| Formula | Case | Method | Remark | Result |
|---|---|---|---|---|
| gaseous FeCp(SiH3)(CO)2 | name: dicarbonyl(cyclopentadienyl)(silyl)iron | ωB97X-D3(BJ) | - | Hirshfeld charge on the Fe atom -0.03 e; Hirshfeld charge on the cyclopentadienyl ligand 0.15 e; Hirshfeld charge on the silyl ligand -0.11 e; Hirshfeld charge on each carbonyl ligand -0.01 e |
| gaseous FeS2 | name: iron disulfide | ωB97X-D3(BJ) | a ground state's spin is unsure | Hirshfeld charge on the Fe atom 0.38 e; Hirshfeld charge on each S atom -0.19 e; Hirshfeld spin population on the Fe atom 3.47; Hirshfeld spin population on each S atom -0.73 |
| gaseous FeF⁺ | quintet, cation of: iron monofluoride | ωB97X-D3(BJ) | - | Hirshfeld charge on the Fe atom 1.18 e; Hirshfeld charge on the F atom -0.18 e; Hirshfeld spin population on the Fe atom 3.73; Hirshfeld spin population on the F atom 0.27 |
| gaseous Fe(CO)3(OH2)⁻ | doublet, in loosely held pieces, anion of: aquatricarbonyliron | ωB97X-D3(BJ) | a ground state's spin is unsure | Hirshfeld charge on the Fe atom -0.14 e; Hirshfeld spin population on the Fe atom 1.29 |
| gaseous FeO(OH)⁻ | quintet, anion of: hydroxooxoiron | ωB97X-D3(BJ) | - | Hirshfeld charge on the Fe atom 0.11 e; Hirshfeld charge on the lone O on the central Fe -0.69 e; Hirshfeld charge on the hydroxo ligand -0.43 e; Hirshfeld spin population on the Fe atom 3.60; Hirshfeld spin population on the lone O on the central Fe 0.31; Hirshfeld spin population on the hydroxo ligand 0.09 |
| gaseous FeBr(CO)4⁻ | singlet, anion of: bromotetracarbonyliron | ωB97X-D3(BJ) | - | Hirshfeld charge on the Fe atom -0.14 e; Hirshfeld charge on the Br atom -0.35 e; least positive Hirshfeld charge on one carbonyl ligand -0.13 e; most positive Hirshfeld charge on one carbonyl ligand -0.11 e |
| gaseous FeO(OH)2⁻ | sextet, anion of: dihydroxooxoiron | ωB97X-D3(BJ) | - | Hirshfeld charge on the Fe atom 0.38 e; Hirshfeld charge on the lone O on the central Fe -0.61 e; Hirshfeld charge on each hydroxo ligand -0.38 e; Hirshfeld spin population on the Fe atom 4.01; Hirshfeld spin population on the lone O on the central Fe 0.65; Hirshfeld spin population on each hydroxo ligand 0.17 |
| gaseous FeI2⁺ | sextet, cation of: iron diiodide | ωB97X-D3(BJ) | a ground state's spin is unsure | Hirshfeld charge on the Fe atom 0.58 e; Hirshfeld charge on each I atom 0.21 e; Hirshfeld spin population on the Fe atom 3.88; Hirshfeld spin population on each I atom 0.56 |
| gaseous FeCl(CO)2⁻ | triplet, anion of: dicarbonylchloroiron | ωB97X-D3(BJ) | - | Hirshfeld charge on the Fe atom -0.01 e; Hirshfeld charge on the Cl atom -0.45 e; Hirshfeld charge on each carbonyl ligand -0.27 e; Hirshfeld spin population on the Fe atom 2.42; Hirshfeld spin population on the Cl atom 0.09; Hirshfeld spin population on each carbonyl ligand -0.25 |
| gaseous FeCpMe(CO)⁺ | quartet, cation of: carbonyl(cyclopentadienyl)(methyl)iron | ωB97X-D3(BJ) | a ground state's spin is unsure | Hirshfeld charge on the Fe atom 0.37 e; Hirshfeld charge on the cyclopentadienyl ligand 0.36 e; Hirshfeld charge on the methyl ligand 0.02 e; Hirshfeld charge on the carbonyl ligand 0.25 e; Hirshfeld spin population on the Fe atom 2.90; Hirshfeld spin population on the cyclopentadienyl ligand 0.11 |
| gaseous Fe(PF3)2⁺ | quartet, cation of: bis(trifluorophosphine)iron | ωB97X-D3(BJ) | - | Hirshfeld charge on the Fe atom 0.36 e; Hirshfeld charge on each trifluorophosphine ligand 0.32 e; Hirshfeld spin population on the Fe atom 3.00; Hirshfeld spin population on each trifluorophosphine ligand 0.00 |
| gaseous Fe(acac)2⁺ | sextet, cation of: bis(acetylacetonato)iron | ωB97X-D3(BJ) | - | Hirshfeld charge on the Fe atom 0.72 e; Hirshfeld charge on each acetylacetonato ligand 0.14 e; Hirshfeld spin population on the Fe atom 4.16; Hirshfeld spin population on each acetylacetonato ligand 0.42 |
| gaseous FeF2(CO)3⁻ | doublet, anion of: tricarbonyldifluoroiron | ωB97X-D3(BJ) | a ground state's spin is unsure | Hirshfeld charge on the Fe atom 0.01 e; Hirshfeld charge on each F atom -0.40 e; least positive Hirshfeld charge on one carbonyl ligand -0.09 e; most positive Hirshfeld charge on one carbonyl ligand -0.03 e; Hirshfeld spin population on the Fe atom 1.00; Hirshfeld spin population on each F atom 0.02 |
| gaseous FeO2⁻ | sextet, anion of: iron dioxide | ωB97X-D3(BJ) | a ground state's spin is unsure | Hirshfeld charge on the Fe atom 0.29 e; Hirshfeld charge on each O atom -0.64 e; Hirshfeld spin population on the Fe atom 4.07; Hirshfeld spin population on each O atom 0.47 |
| gaseous FeBr2(CO)4 | name: dibromotetracarbonyliron | ωB97X-D3(BJ) | - | Hirshfeld charge on the Fe atom -0.03 e; Hirshfeld charge on each Br atom -0.23 e; Hirshfeld charge on each carbonyl ligand 0.12 e |
| gaseous FeF2(CO)3 | name: tricarbonyldifluoroiron | ωB97X-D3(BJ) | - | Hirshfeld charge on the Fe atom 0.31 e; Hirshfeld charge on each F atom -0.37 e; least positive Hirshfeld charge on one carbonyl ligand 0.14 e; most positive Hirshfeld charge on one carbonyl ligand 0.15 e; Hirshfeld spin population on the Fe atom 3.61; Hirshfeld spin population on each F atom 0.15 |
| gaseous FeCp(SiH3)(CO)2⁺ | doublet, cation of: dicarbonyl(cyclopentadienyl)(silyl)iron | ωB97X-D3(BJ) | - | Hirshfeld charge on the Fe atom 0.10 e; Hirshfeld charge on the cyclopentadienyl ligand 0.44 e; Hirshfeld charge on the silyl ligand 0.13 e; Hirshfeld charge on each carbonyl ligand 0.16 e; Hirshfeld spin population on the Fe atom 0.96; Hirshfeld spin population on the cyclopentadienyl ligand 0.01 |
| gaseous Fe(CO)2 | name: dicarbonyliron | ωB97X-D3(BJ) | - | Hirshfeld charge on the Fe atom 0.05 e; Hirshfeld charge on each carbonyl ligand -0.02 e; Hirshfeld spin population on the Fe atom 2.21; Hirshfeld spin population on each carbonyl ligand -0.11 |
| gaseous Fe(PF3)⁻ | quartet, anion of: (trifluorophosphine)iron | ωB97X-D3(BJ) | - | Hirshfeld charge on the Fe atom -0.62 e; Hirshfeld charge on the trifluorophosphine ligand -0.38 e; Hirshfeld spin population on the Fe atom 3.36; Hirshfeld spin population on the trifluorophosphine ligand -0.36 |
| gaseous FeBr(CO)2⁺ | quintet, cation of: bromodicarbonyliron | ωB97X-D3(BJ) | - | Hirshfeld charge on the Fe atom 0.51 e; Hirshfeld charge on the Br atom -0.06 e; Hirshfeld charge on each carbonyl ligand 0.28 e; Hirshfeld spin population on the Fe atom 3.56; Hirshfeld spin population on the Br atom 0.32; Hirshfeld spin population on each carbonyl ligand 0.06 |
| gaseous FeBr(CO)4 | name: bromotetracarbonyliron | ωB97X-D3(BJ) | - | Hirshfeld charge on the Fe atom -0.01 e; Hirshfeld charge on the Br atom -0.23 e; least positive Hirshfeld charge on one carbonyl ligand 0.03 e; most positive Hirshfeld charge on one carbonyl ligand 0.07 e; Hirshfeld spin population on the Fe atom 0.90; Hirshfeld spin population on the Br atom 0.06 |
| gaseous Fe(OH)2⁻ | quartet, anion of: dihydroxoiron | ωB97X-D3(BJ) | - | Hirshfeld charge on the Fe atom -0.17 e; Hirshfeld charge on each hydroxo ligand -0.42 e; Hirshfeld spin population on the Fe atom 2.90; Hirshfeld spin population on each hydroxo ligand 0.05 |
| gaseous FeCl(CO)3⁺ | quintet, cation of: tricarbonylchloroiron | ωB97X-D3(BJ) | - | Hirshfeld charge on the Fe atom 0.39 e; Hirshfeld charge on the Cl atom -0.14 e; least positive Hirshfeld charge on one carbonyl ligand 0.23 e; most positive Hirshfeld charge on one carbonyl ligand 0.26 e; Hirshfeld spin population on the Fe atom 3.53; Hirshfeld spin population on the Cl atom 0.30 |
| gaseous FeO(OH)2⁺ | quartet, cation of: dihydroxooxoiron | ωB97X-D3(BJ) | a ground state's spin is unsure | Hirshfeld charge on the Fe atom 0.85 e; Hirshfeld charge on the lone O on the central Fe 0.00 e; Hirshfeld charge on each hydroxo ligand 0.07 e; Hirshfeld spin population on the Fe atom 3.01; Hirshfeld spin population on the lone O on the central Fe -0.51; Hirshfeld spin population on each hydroxo ligand 0.25 |
| gaseous Fe(C2H4)(CO)4⁺ | doublet, cation of: tetracarbonyl(ethylene)iron | ωB97X-D3(BJ) | - | Hirshfeld charge on the Fe atom 0.07 e; Hirshfeld charge on the ethylene ligand 0.28 e; least positive Hirshfeld charge on one carbonyl ligand 0.14 e; most positive Hirshfeld charge on one carbonyl ligand 0.17 e; Hirshfeld spin population on the Fe atom 0.87; Hirshfeld spin population on the ethylene ligand 0.06 |
| gaseous Fe(OH)(Me-amd) | name: (N,N'-dimethylacetamidinato)(hydroxo)iron | ωB97X-D3(BJ) | - | Hirshfeld charge on the Fe atom 0.44 e; Hirshfeld charge on the hydroxo ligand -0.30 e; Hirshfeld charge on the N,N'-dimethylacetamidinato ligand -0.14 e; Hirshfeld spin population on the Fe atom 3.64; Hirshfeld spin population on the hydroxo ligand 0.16; Hirshfeld spin population on the N,N'-dimethylacetamidinato ligand 0.20 |
| gaseous Fe(CO)3 | name: tricarbonyliron | ωB97X-D3(BJ) | - | Hirshfeld charge on the Fe atom 0.08 e; least positive Hirshfeld charge on one carbonyl ligand -0.06 e; most positive Hirshfeld charge on one carbonyl ligand -0.01 e; Hirshfeld spin population on the Fe atom 1.91; lowest Hirshfeld spin population on one carbonyl ligand -0.08; highest Hirshfeld spin population on one carbonyl ligand 0.08 |
| gaseous FeCpCl⁺ | quartet, cation of: chloro(cyclopentadienyl)iron | ωB97X-D3(BJ) | a ground state's spin is unsure | Hirshfeld charge on the Fe atom 0.51 e; Hirshfeld charge on the cyclopentadienyl ligand 0.62 e; Hirshfeld charge on the Cl atom -0.12 e; Hirshfeld spin population on the Fe atom 3.26; Hirshfeld spin population on the cyclopentadienyl ligand -0.45; Hirshfeld spin population on the Cl atom 0.18 |
| gaseous Fe(CO)3(N2)⁻ | doublet, anion of: tricarbonyl(dinitrogen)iron | ωB97X-D3(BJ) | - | Hirshfeld charge on the Fe atom -0.14 e; least positive Hirshfeld charge on one carbonyl ligand -0.26 e; most positive Hirshfeld charge on one carbonyl ligand -0.21 e; Hirshfeld charge on the dinitrogen ligand -0.13 e; Hirshfeld spin population on the Fe atom 0.94; lowest Hirshfeld spin population on one carbonyl ligand -0.03 |
| gaseous Fe(PF3)3⁺ | quartet, cation of: tris(trifluorophosphine)iron | ωB97X-D3(BJ) | - | Hirshfeld charge on the Fe atom 0.16 e; Hirshfeld charge on each trifluorophosphine ligand 0.28 e; Hirshfeld spin population on the Fe atom 2.85; Hirshfeld spin population on each trifluorophosphine ligand 0.05 |
| gaseous FeOCl2 | name: dichlorooxoiron | ωB97X-D3(BJ) | - | Hirshfeld charge on the Fe atom 0.54 e; Hirshfeld charge on the O atom -0.21 e; Hirshfeld charge on each Cl atom -0.16 e; Hirshfeld spin population on the Fe atom 3.19; Hirshfeld spin population on the O atom 0.50; Hirshfeld spin population on each Cl atom 0.15 |
| gaseous FeBr(CO) | name: bromo(carbonyl)iron | ωB97X-D3(BJ) | - | Hirshfeld charge on the Fe atom 0.34 e; Hirshfeld charge on the Br atom -0.32 e; Hirshfeld charge on the carbonyl ligand -0.02 e; Hirshfeld spin population on the Fe atom 3.12; Hirshfeld spin population on the Br atom 0.02; Hirshfeld spin population on the carbonyl ligand -0.14 |